a-InGaZnO4, Zn atom (neighbours O at 1.89, 1.91, 1.99 and 2.14 Å; nearest metal Zn at 2.83 Å; 2.48 Å from the defect) at an O vacancy (charge +2; the missing O was bonded to 1 In and 2 Zn; nearest metals In at 2.2 Å, Zn at 2.4 Å, Zn at 2.5 Å, Ga at 2.7 Å and Ga at 2.8 Å) by LAK on r²SCAN geometries (remark: such values missed their lab check; a learned potential made the glass) → zinc-67 quadrupolar coupling C_Q 28.8 MHz, electric-field-gradient (EFG) asymmetry η 0.25